Simulation summary

When Al diffusing along the (11-23)[1-100] STGB of hcp Ru is calculated with r2SCAN (remark: this method missed its lab check), the ΔE<sub>seg</sub> (reference: most stable solute site in bulk Ru, negative = segregation favored) is -0.78 eV.